Crystal, Symmetry, System, Theory, Remark, Result
(100) Al₂GaInHg₂S₈ surface, "P4̄, no. 81", -, "HSE06, as a correction to r2SCAN+rVV10", about 0.7 eV less on a face of like energy, E_vac − E_VBM (HSE06) 7.60 eV; EA (HSE06) 4.58 eV
(100) CuRb₂As surface, "Cmcm, no. 63", -, "HSE06, as a correction to r2SCAN", -, E_vac − E_VBM (HSE06) 1.67 eV; EA (HSE06) -0.01 eV
NiMoO4, P-1, (001) surface, "HSE06, as a correction to r2SCAN+U+rVV10", about 1.1 eV more on a face of like energy, E_vac − E_VBM (HSE06) 7.33 eV; electron affinity χ of the lowest-energy surface calculated with HSE06 3.68 eV
(0001) ilmenite-type lithium metaarsenate surface, "R3̄, no. 148", "atoms: as cut, against: InP", "HSE06, as a correction to r2SCAN+rVV10", -, E_vac − E_VBM (HSE06) 6.24 eV; EA (HSE06) 0.37 eV
(110) cadmium diarsenide surface, "I4₁22, no. 98", -, "HSE06, as a correction to r2SCAN+rVV10", about 0.7 eV more on a face of like energy, E_vac − E_VBM (HSE06) 4.51 eV; electron affinity χ of the lowest-energy surface calculated with HSE06 3.58 eV
Gd2MoO6, C2/c, (42-1) surface, "HSE06, as a correction to r2SCAN+rVV10", -, E_vac − E_VBM (HSE06) 7.01 eV; electron affinity χ of the lowest-energy surface calculated with HSE06 3.61 eV
(001) bismuthyl nitrate surface, "Ibca, no. 73", -, "HSE06, as a correction to r2SCAN+rVV10", -, E_vac − E_VBM (HSE06) 9.49 eV; electron affinity χ of the lowest-energy surface calculated with HSE06 5.50 eV
(001) ScMgCu₂Sr₂Ba₂O₅TeSeF surface, "Pmma, no. 51", -, "HSE06, as a correction to r2SCAN+rVV10", -, E_vac − E_VBM (HSE06) 2.23 eV; electron affinity χ of the lowest-energy surface calculated with HSE06 -0.58 eV
Cs2MgGeTe2Se2, Cc, (001) surface, "HSE06, as a correction to r2SCAN+rVV10", -, E_vac − E_VBM (HSE06) 4.94 eV; electron affinity χ of the lowest-energy surface calculated with HSE06 2.83 eV
(001) aluminum vanadate surface, "C2/m, no. 12", -, "HSE06, as a correction to r2SCAN+rVV10", -, E_vac − E_VBM (HSE06) 8.29 eV; electron affinity χ of the lowest-energy surface calculated with HSE06 4.45 eV
(100) ZnMgCaCs₃As₃ surface, "Aem2, no. 39", -, "HSE06, as a correction to r2SCAN+rVV10", -, E_vac − E_VBM (HSE06) 1.74 eV; electron affinity χ of the lowest-energy surface calculated with HSE06 0.04 eV
(101̄0) beryllium polonide surface, "P6₃mc, no. 186", -, "HSE06, as a correction to r2SCAN+rVV10", -, E_vac − E_VBM (HSE06) 4.96 eV; electron affinity χ of the lowest-energy surface calculated with HSE06 2.58 eV
(011) W₄Gd₂O₁₅ surface, "P2₁/c, no. 14", -, "HSE06, as a correction to r2SCAN+rVV10", about 1.2 eV more on a face of like energy, E_vac − E_VBM (HSE06) 8.90 eV; electron affinity χ of the lowest-energy surface calculated with HSE06 3.40 eV
(001) Cu₂Li₂Cs₂Te₃ surface, "I4̄m2, no. 119", -, "HSE06, as a correction to r2SCAN+rVV10", -, E_vac − E_VBM (HSE06) 1.04 eV; electron affinity χ of the lowest-energy surface calculated with HSE06 -0.70 eV
PbUO4, Pbcm, "(100) surface, atoms: as cut", "HSE06, as a correction to r2SCAN+rVV10", -, E_vac − E_VBM (HSE06) 3.75 eV; EA (HSE06) 0.62 eV
Nd2Si2O7, P-1, "(100) surface, against: SiC", "HSE06, as a correction to r2SCAN", about 0.3 eV more on a face of like energy; 4f levels left out, E_vac − E_VBM (HSE06) 8.36 eV; EA (HSE06) 1.80 eV
GaAl3Ge4As4O24, P-3, (0001) surface, "HSE06, as a correction to r2SCAN+rVV10", about 1.2 eV less on a face of like energy, E_vac − E_VBM (HSE06) 10.41 eV; electron affinity χ of the lowest-energy surface calculated with HSE06 5.85 eV
(010) Nb₃InO₈ surface, "Cmcm, no. 63", against: water, "HSE06, as a correction to r2SCAN", the crystal distorts in a learned potential, E_vac − E_VBM (HSE06) 6.09 eV; EA (HSE06) 3.69 eV
(100) RhFe₂BO₆ surface, "P2₁2₁2₁, no. 19", -, "HSE06, as a correction to r2SCAN+U", -, E_vac − E_VBM (HSE06) 7.37 eV; EA (HSE06) 4.47 eV
(NH4)2ThW6(HS3)2(S2)4S2Cl12, P-1, "(10-1) surface, against: water", "HSE06, as a correction to r2SCAN+rVV10", about 0.8 eV more on a face of like energy, E_vac − E_VBM (HSE06) 5.87 eV; EA (HSE06) 2.87 eV
(110) silver indium telluride surface, "I4̄2d, no. 122", -, "HSE06, as a correction to r2SCAN+rVV10", -, E_vac − E_VBM (HSE06) 5.41 eV; electron affinity χ of the lowest-energy surface calculated with HSE06 4.29 eV
CaHg2Cd2O4(OH)Cl, C2/m, (100) surface, "HSE06, as a correction to r2SCAN+rVV10", -, E_vac − E_VBM (HSE06) 7.44 eV; electron affinity χ of the lowest-energy surface calculated with HSE06 4.18 eV
(001) MgCuBa₂O₂SeF surface, "P4/nmm, no. 129", -, "HSE06, as a correction to r2SCAN+rVV10", -, E_vac − E_VBM (HSE06) 2.06 eV; electron affinity χ of the lowest-energy surface calculated with HSE06 -0.66 eV
(100) yttrium zirconate surface, "Ama2, no. 40", against: InP, "HSE06, as a correction to r2SCAN", a learned potential puts a cut that couldn't be used 0.29 J/m² lower, E_vac − E_VBM (HSE06) 6.50 eV; EA (HSE06) 1.23 eV
(001) H-type lanthanum disilicate surface, -, against: SiC, "HSE06, as a correction to r2SCAN", from the mean of two faces 0.5 eV apart; about 0.9 eV more on a face of like energy, E_vac − E_VBM (HSE06) 7.17 eV; EA (HSE06) 0.41 eV
(100) WO₅PF surface, "P1̄, no. 2", -, "HSE06, as a correction to r2SCAN+rVV10", -, E_vac − E_VBM (HSE06) 10.76 eV; EA (HSE06) 6.00 eV
AlTi4Ge2AsO16, Cmmm, (100) surface, "HSE06, as a correction to r2SCAN+rVV10", -, E_vac − E_VBM (HSE06) 8.57 eV; electron affinity χ of the lowest-energy surface calculated with HSE06 5.66 eV
(100) SiBAsO₆ surface, "P2₁, no. 4", against: CdTe, "HSE06, as a correction to r2SCAN+rVV10", -, E_vac − E_VBM (HSE06) 11.07 eV; EA (HSE06) 4.31 eV
(010) La₂SiO₄Te surface, "Pbcm, no. 57", -, "HSE06, as a correction to r2SCAN+rVV10", -, E_vac − E_VBM (HSE06) 5.34 eV; EA (HSE06) 2.21 eV
CsAl2SbTe2, P-4m2, (110) surface, "HSE06, as a correction to r2SCAN+rVV10", -, E_vac − E_VBM (HSE06) 4.95 eV; EA (HSE06) 3.20 eV
Fr3SbTe3, P213, (100) surface, "HSE06, as a correction to r2SCAN+rVV10", about 0.6 eV more on a face of like energy, E_vac − E_VBM (HSE06) 4.30 eV; EA (HSE06) 1.86 eV
(0001) GeNb₂MoS₆ surface, "P6₃22, no. 182", against: TiO2, "HSE06, as a correction to r2SCAN", -, E_vac − E_VBM (HSE06) 4.62 eV; EA (HSE06) 3.58 eV